First-principles data

According to LAK on r2SCAN geometries, an In atom (bonded to 5 O at 2.07 to 2.26 Å) in In-Zn-O in the amorphous phase (In:Zn at. ratio 2:1) (defect-free, melt-quenched sample 4) (remark: such values missed their lab check, which had only other elements; a learned potential made the glass; the sign means little, as η is near 1) has a ¹¹⁵In quadrupole coupling C_Q (eQV_zz/h) of 230 MHz. At the HSE06 level, a Si vacancy near the interface of nitrided SiO2 on Si0.75Ge0.25(110) strained to Si (in the Si0.75Ge0.25, 2.7 Å away from interface 1, site bonded to 2 germanium and 2 silicon atoms) (remark: one site in one model; its rebonding leaves an atom further out short of a bond) shows a total spin moment in charge state +1 of 1 Bohr magnetons, a shortest interatomic distance across the vacant site, Si-Ge, for charge state q = +1 of 2.40 Å and a maximum Hirshfeld spin moment on a single atom (Si), charge state +1 of 0.46 Bohr magnetons.